Simulation summary

DD-r²SCAN gives a complex of a B atom occupying a Si lattice site and interstitial H in beta-Si$_{3}$N$_{4}$ in P6$_{3}$/m, hexagonal (net spin 0 μB at charge 0 and 1 μB at charge -1, in a metastable form at charge 0) (remark: a lower electronic state was found; one charge is never the lowest (negative U); one vibration describes it poorly; such values missed their lab check) a Huang Rhys factor (charge 0, from the geometry of charge -1) of 17, an effective phonon energy (charge 0, along the 0/-1 configuration coordinate) of 313 meV and an effective phonon energy (charge -1, along the 0/-1 configuration coordinate) of 64 meV.